{"compound": "wurtzite aluminium nitride", "system": "Ca dopant on an Al site paired with H at an interstitial site, charge -1, spin 1/2, about Cs symmetry, nucleus: Al with 4 N at 1.88 to 1.90 Å, 4.02 Å from the atom with the most spin", "method": "HSE06", "remark": "this charge is never the stable one; the isotropic part lacks core polarization", "principal ²⁷Al hyperfine value (smallest in size) [MHz]": 21.6, "principal ²⁷Al hyperfine value (middle in size) [MHz]": 21.6, "principal ²⁷Al hyperfine value (largest in size) [MHz]": 28.2}